First-principles data

r2SCAN gives Ra₂AmF₈ (C2/m) a magnetisation μ0M of 0.32 T.
r2SCAN predicts that La₆Co₂Zn (Immm) has a magnetisation μ0M of 0.019 T and a DOS spin polarization at EF of -16 %.
r2SCAN gives Sc4CoAs (Pnma) a magnetisation μ0M of 0.12 T and a DOS spin polarization at EF of 23 %.
r2SCAN predicts that CaNbNi₁₀ (Pmmm) has a magnetisation μ0M of 0.29 T and a DOS spin polarization at EF of -45 %.
r2SCAN predicts that Ni₅Pt₆Zn (Cmmm) has a magnetisation μ0M of 0.47 T and a DOS spin polarization at EF of -60 %.
r²SCAN+U gives BaTi₆O₁₂ (P1̄) a magnetisation μ0M of 0.10 T.
r2SCAN predicts that TiCr2Pt9 (P4/mmm) has a magnetisation μ0M of 0.39 T and a DOS spin polarization at EF of 44 %.
r2SCAN predicts that Cs₄NaHg₃F₁₂ (Im3̄m) has a magnetisation μ0M of 0.031 T and a DOS spin polarization at EF of -94 %.
r2SCAN gives RbMnTc₂O₈ (P3̄) a magnetisation μ0M of 0.23 T and a DOS spin polarization at EF of -100 %.
r2SCAN predicts that Ba3LuIr2O9 (P63/mmc) has a magnetisation μ0M of 0.051 T and a DOS spin polarization at EF of -48 %.
r²SCAN+U+rVV10 gives CsYCuBr6 (P1) a magnetisation μ0M of 0.039 T.
r2SCAN gives Cr2GeSe4 (Pnma) a magnetisation μ0M of 0.45 T and a DOS spin polarization at EF of 92 %.
r2SCAN gives EuPdF₆ (R3̄) a magnetisation μ0M of 0.65 T.
r2SCAN predicts that Co₄NiRh₂Pt₂ (C2/m) has a magnetisation μ0M of 1.18 T and a DOS spin polarization at EF of -63 %.
r²SCAN+U gives Li12Mn2O9 (P1) a magnetisation μ0M of 0.42 T.
r²SCAN+U predicts that K2UBr4F2 (C2/m) has a magnetisation μ0M of 0.088 T.
r2SCAN predicts that Cu6OF11 (P1) has a magnetisation μ0M of 0.058 T and a DOS spin polarization at EF of -90 %.
r2SCAN gives PuGeOSe₂ (P2₁/m) a magnetisation μ0M of 0.51 T and a DOS spin polarization at EF of 76 %.
r²SCAN+rVV10 predicts that In₁₀IrS₁₀ (Pbam) has a magnetisation μ0M of 0.022 T and a DOS spin polarization at EF of 40 %.
r²SCAN+U predicts that K4PuO5 (P-1) has a magnetisation μ0M of 0.13 T.
r2SCAN gives ZrTiMn2 (P4/mmm) a magnetisation μ0M of 0.68 T and a DOS spin polarization at EF of -40 %.
r2SCAN gives CrPd₃Pt₄ (I4/mmm) a magnetisation μ0M of 0.38 T and a DOS spin polarization at EF of 24 %.
r²SCAN+U gives Li₅CrF₈ (Cmmm) a magnetisation μ0M of 0.26 T.
r2SCAN gives LiEuSiO₄ (P2₁/c) a magnetisation μ0M of 0.81 T.